formula & space group & system & functional & result \\
\hline
monoclinic Cd2PbO4 & C2/m & - & AM05 & volume per atom 14.6 Å3/atom \\
GeSi7 & P-4m2 & -3% uniaxial strain along [001] & r2SCAN+rVV10 & volume per atom 20.0 Å3/atom \\
Rh3PtGa2 & P2/m & +3% biaxial strain in the (001) plane, other dimensions held & r2SCAN & lowest optical phonon frequency at Γ (imaginary shown as negative) 53.85 cm-1 \\
trigonal GeSiCSn & P3m1 & at 15 GPa & MS-B86bl & calculated band gap 0.00 eV \\
monoclinic MnFeNi10 & C2/m & - & PBEsol & B0 222 GPa \\
tetragonal Sc2MnAgC & P4/mmm & +1.5% uniaxial strain along [001] & HSE06 & volume per atom 16.8 Å3/atom \\
full-Heusler HfPd2Sn & - & +0.8% biaxial strain in the (001) plane & LDA & DOS within ~0.2 eV of EF 0.396 states/eV per atom; avg. Fermi velocity vF 5.234 10⁵ m/s; total energy per atom referenced to zero strain -0.275 meV per atom; average in-plane stress (σxx + σyy)/2 (tensile > 0) -0.326 GPa \\
tetragonal Mo2Ge & I4/mcm & - & r2SCAN & DOS within ~0.4 eV of EF 0.783 states/eV per atom; Γ-point frequency of the computational cell's topmost phonon branch 334.2 cm-1 \\
CsRb2As & Fm-3m & - & HSE12s & lowest optical phonon frequency at Γ (imaginary shown as negative) 48.37 cm-1 \\
monoclinic BeMg3SeTeS2 & Cm & +1.6% uniaxial strain along [010], other dimensions held & r2SCAN & total energy per atom referenced to zero strain 1.634 meV per atom; stress along the uniaxial loading direction (positive for tension) 1.362 GPa \\
Cs3FCl2 & P-3m1 & - & rSCAN & calculated Eg (direct) 5.519 eV \\
monoclinic H4SnP2F2 & C2/m & - & rVV10 & harmonic mean of the directional hole effective masses 0.460 m_e \\
cubic Sr2RuH6 & Fm-3m & +1% biaxial strain in the (001) plane & mBEEF & total energy per atom referenced to zero strain 0.753 meV per atom; average in-plane stress (σxx + σyy)/2 (tensile > 0) 1.169 GPa \\
hexagonal TiBiSe2 & P-6m2 & - & r2SCAN & avg. Fermi velocity vF 6.710 10⁵ m/s; DOS spin polarization near EF 23.94 %; largest atomic spin magnetic moment 0.711 μ_B \\
tetragonal AgHg2GaTe4 & I-42m & - & PBEsol & arithmetic mean of the Voigt and Reuss shear moduli 15.84 GPa; VRH Young's modulus 42.55 GPa; single-crystal elastic constant C11 58.49 GPa; single-crystal elastic constant C12 38.82 GPa; single-crystal elastic constant C13 39.06 GPa; single-crystal elastic constant C33 56.81 GPa \\
monoclinic Zn6S5O & Pm & - & HSE06 & calculated band gap 2.15 eV \\